Calculated properties

CCSD(T)//ωB97X-D3(BJ) gives the gas-phase dissociative electron attachment e⁻ + TiF(NMe2) → Ti(NMe2) + F⁻ (remark: not checked against measurements; a ground state's spin is unsure) a reaction threshold energy from thermochemistry at 0 K of 3.33 eV.

RPBE on r2SCAN+rVV10 geometries gives one Sb atom on free-standing graphene with a trivacancy (remark: not checked against measurements; leaving the opening costs more) a barrier to cross the sheet from its landing position of 2.34 eV.